Computed values

r²SCAN run on orthorhombic ScTi₃ (Cmcm) finished: nearest neighbours (Ti–Ti) = 2.92 Å, nearest neighbours (Sc–Ti) = 2.96 Å
r2SCAN+rVV10 run on monoclinic Ba₂AlS₄ (P2₁/m) finished: electrons per atom (filled shells, Ba 5p) = 6.0, band centre from the Fermi level (filled shells, Ba 5p) = -12.02 eV, electrons per atom (filled shells, Al 3p) = 1.8, electrons per atom (filled shells, S 3p) = 5.0, band centre from the Fermi level (filled shells, S 3p) = -1.96 eV